DFT results

MACE-MPA-0 (machine-learned potential) run on ordered ScZn₂.₅Cd₀.₅ (space group Amm2) finished: frequency of the lowest Γ-point optical mode (negative values denote imaginary frequencies) = 58.24 cm^-1
GGA-PBEsol run on Co₃Mn (space group P6₃/mmc), -1% biaxial strain in the (0001) plane finished: V/N = 9.8 Å³/atom
HSE run on Ni₂VZrSi₄ (space group P4mm) finished: N(E) within ~0.2 eV of EF = 0.240 states/eV per atom, spin polarization near the Fermi level = 1.29 %, maximum spin magnetic moment on a single atom = 0.473 μB
LDA run on BaSBr (space group Immm) (remark: doubtful: it includes the strain energy of another functional's geometry) finished: heat of formation = -2.02 eV atom⁻¹
TM run on HgCuBrI (space group P3m1) (remark: doubtful: it includes the strain energy of another functional's geometry) finished: heat of formation = -0.11 eV atom⁻¹
GGA-PBEsol run on NbNi7 (space group Fm-3m) finished: calculated density = 9.363 g/cm3, mean NN distance = 2.509 angstrom, cell length a = 7.096 angstrom, average of the 12 shortest interatomic distances from the Nb site = 2.509 angstrom
GGA-PBEsol run on Cd₃ZnSTe₃ (space group P3m1) (remark: doubtful: the gap is so narrow that the bands may be crossed or inverted) finished: calculated energy band gap = 0.03 eV
SevenNet-0+D3(BJ) (machine-learned potential) run on RbCdCO₃H (space group P-6m2) finished: V/N = 14.9 Å³/atom